r2SCAN+rVV10 shifted to the HSE06 gap run on ordered Sr3Sb1.5As0.5 [#14] finished: n(589 nm) at 4° from the a axis = 3.50, refractive index (589 nm, nearly ⊥ ab plane) = 3.71, real part of the refractive index for E ∥ b at 589 nm = 3.89
r2SCAN shifted to the HSE06 gap run on BaHg2F8 [#97] finished: ordinary-ray index of refraction at a wavelength of 589 nm = 1.72, n (E ∥ c, λ = 589 nm) = 1.87
r2SCAN+rVV10 shifted to the HSE06 gap run on CsThSe2F [#11] finished: index of refraction along a at a wavelength of 589 nm = 2.01, index of refraction at 589 nm for light polarized perpendicular to the ab-plane = 2.20, real part of the refractive index for E ∥ b at 589 nm = 2.36
r2SCAN+rVV10 shifted to the HSE06 gap run on RbSrPuCl6 [#163] finished: ordinary-ray index of refraction at a wavelength of 589 nm = 1.60, n (E ∥ c, λ = 589 nm) = 1.57
r2SCAN shifted to the HSE06 gap run on Rb2PbP2O7 [#15] finished: refractive index (589 nm, nearly ⊥ ab plane) = 1.70, n(589 nm) at 5° from the a axis = 1.71, real part of the refractive index for E ∥ b at 589 nm = 1.72
r2SCAN shifted to the HSE06 gap run on ordered Sr0.5Ca0.5O2 [#5] finished: n(589 nm) for E ⊥ bc = 1.66, real part of the refractive index for E ∥ b at 589 nm = 1.72, n (E ∥ c, λ = 589 nm) = 1.86
r2SCAN shifted to the HSE06 gap run on barium gadolinium fluoride [#15] finished: n(589 nm) at 38° from the a axis = 1.53, n (λ = 589 nm, E at 41° to c) = 1.55, real part of the refractive index for E ∥ b at 589 nm = 1.55
r2SCAN shifted to the HSE06 gap run on BaReO4 [I41/a] finished: ordinary-ray index of refraction at a wavelength of 589 nm = 2.24, n (E ∥ c, λ = 589 nm) = 1.90
r2SCAN+U+rVV10 shifted to the HSE06 gap run on K2MnI2Br2 [C2/m] finished: refractive index at 589 nm for light polarized almost perpendicular to the bc plane = 1.87, n (λ = 589 nm, E at 4° to c) = 1.90, real part of the refractive index for E ∥ b at 589 nm = 1.91
r2SCAN+rVV10 shifted to the HSE06 gap run on TlS2O6F2 [#147] finished: ordinary-ray index of refraction at a wavelength of 589 nm = 1.86, n (E ∥ c, λ = 589 nm) = 1.67
r2SCAN+U shifted to the HSE06 gap run on KFePdO4 [#10] finished: index of refraction at 589 nm for light polarized perpendicular to the ab-plane = 2.01, index of refraction along a at a wavelength of 589 nm = 2.40, real part of the refractive index for E ∥ b at 589 nm = 2.46
r2SCAN shifted to the HSE06 gap run on KPuF6 [#163] finished: ordinary-ray index of refraction at a wavelength of 589 nm = 1.47, n (E ∥ c, λ = 589 nm) = 1.49
r2SCAN shifted to the HSE06 gap run on stannite copper cobalt tin sulfide finished: ordinary-ray index of refraction at a wavelength of 589 nm = 3.71, n (E ∥ c, λ = 589 nm) = 4.39
r2SCAN shifted to the HSE06 gap+SOC run on TlCuPSe3 [#14] finished: real part of the refractive index for E ∥ b at 589 nm = 3.13, n(589 nm) at 55° from the a axis = 3.17, n (λ = 589 nm, E at 15° to c) = 3.34
r2SCAN+U shifted to the HSE06 gap run on Na3FeRh2O6 [#12] finished: index of refraction at 589 nm for light polarized perpendicular to the ab-plane = 2.07, index of refraction along a at a wavelength of 589 nm = 2.46, real part of the refractive index for E ∥ b at 589 nm = 2.46
r2SCAN shifted to the HSE06 gap run on Tm2NpN4 [#55] finished: index of refraction along a at a wavelength of 589 nm = 2.84, real part of the refractive index for E ∥ b at 589 nm = 2.90, n (E ∥ c, λ = 589 nm) = 2.85